DFT results

With HSE06, we obtain for Ge4SeTe3 in Pm, no. 6 an a of 4.333 Å, a length of lattice vector b of 8.222 Å, a lattice constant c of 5.995 Å, a mass per unit volume of 5.865 g cm⁻³, a mean NN distance of 2.709 Å and a conventional unit cell angle β of 94.15 degrees.
With r2SCAN, we obtain for Cu2As2O7 in C2/m (+1.6% uniaxial strain along [001]) an a of 7.167 Å, a length of lattice vector b of 8.221 Å, a lattice constant c of 4.986 Å, a mass per unit volume of 4.729 g cm⁻³, a mean NN distance of 1.729 Å and a shortest Cu–X distance (X in the first shell) of 1.916 Å. Experimentally, unstrained Cu2As2O7 (monoclinic) has a density of 4.67 g/cm³.